Calculated properties

| compound | case | theory | r_Co–Cl (bond cleaved in the reaction) [Å] | Mayer bond order (MBO) of the Co–Cl bond cleaved during the reaction | r_H–O (bond cleaved in the reaction) [Å] | Mayer bond order (MBO) of the H–O bond cleaved during the reaction | Co–O separation for the bond created by the reaction [Å] | Co–O Mayer BO (bond made in the reaction) |
|---|---|---|---|---|---|---|---|---|
| the reactant complex of the gas-phase protolysis Co(tmeda)Cl2 + H2O2 → Co(tmeda)(OOH)Cl + HCl | quartet; tmeda: tetramethylethylenediamine | ωB97X-D3(BJ) | 2.27 | 0.74 | 0.99 | 0.92 | 2.37 | 0.21 |